DFT results

[hybrid DFT (HSE06)] lead monoxide (space group I4/m): theoretical bandgap = 2.30 eV [observed: PbO (tetragonal, P4/nmm): band gap = 1.9 eV (indirect)]
[HSEsol] full-Heusler Co2FeSi, -3.6% uniaxial strain along [001], other dimensions held: theoretical bandgap = 0.00 eV
[hybrid DFT (HSE06)] Al4P2AsSb (space group P-4m2): theoretical bandgap = 1.35 eV
[DFT (LDA)] Ba4Ge3O10 (space group I4/mmm), on the lattice of Ba4Sn3O10: theoretical bandgap = 0.00 eV
[DFT (r2SCAN)] WGeSi (space group C2/m): theoretical bandgap = 0.00 eV
[GLLB-SC] t-zirconium oxide: theoretical bandgap = 7.20 eV [observed: band gap = 5.8 eV (tetragonal)]
[hybrid DFT (HSE06)] TaNb3As4O4 (space group Cm): theoretical bandgap = 0.00 eV
[DFT (r2SCAN)] KC2S2 (space group I4/mmm): theoretical bandgap = 1.82 eV
[HSEsol] CaSnCl4 (calcium tin chloride) (space group C2/m), on the lattice of CaSnBr4: theoretical bandgap = 3.81 eV
[HISS] intermetallic Ru3Zn (space group Pmmm): theoretical bandgap = 0.00 eV
[DFT (r2SCAN)] Mg4SnTe5 (magnesium tin telluride) (space group Immm): theoretical bandgap = 0.17 eV
[SCAN+rVV10] La2PdGe (lanthanum palladium germanide) (space group Amm2): theoretical bandgap = 0.00 eV
[optB88-vdW] Hf2SnS6 (space group P-3m1), at 1.5 GPa: theoretical bandgap = 0.83 eV
[HSEsol] Rb2HfCl2I4 (space group C2/m), +1% uniaxial strain along [100]: theoretical bandgap = 3.25 eV
[PBE0] LiVOsSi (space group F-43m): theoretical bandgap = 1.64 eV
[DFT (r2SCAN)] In2GaAl2P5 (indium gallium aluminum phosphide) (space group I-4m2), +0.75% shear strain between [110] and [001]: theoretical bandgap = 1.84 eV
[vdW-DF3-opt2] zirconium dialuminide (space group P6/mmm), -4.5% uniaxial strain along [1-100]: theoretical bandgap = 0.00 eV [observed: unstrained ZrAl2 (P63/mmc): band gap = 0 eV (a metal, no gap)]
[DFT-PBEsol] YGaAl2N4 (yttrium gallium aluminum nitride) (space group Pmm2), +3.6% uniaxial strain along [010]: theoretical bandgap = 2.07 eV
[DFT (LDA)] CsRb3K2As2 (cesium rubidium potassium arsenide) (space group P3m1), +2% uniaxial strain along [0001]: theoretical bandgap = 0.00 eV
[hybrid DFT (HSE06)] MgAl2Se4 (magnesium aluminum selenide) (space group Cccm): theoretical bandgap = 2.21 eV
[HISS+SOC] CdInSbS (space group Cm): theoretical bandgap = 0.36 eV
[HSE03] intermetallic VNi2Zn (space group P4/mmm), on the lattice of VRu2Zn: theoretical bandgap = 0.00 eV
[hybrid DFT (HSE06)] C3S (space group P-43m): theoretical bandgap = 4.91 eV
[DD-RSH-CAM] Ba2PdPtH8 (barium palladium platinum hydride) (space group C2/m): theoretical bandgap = 3.58 eV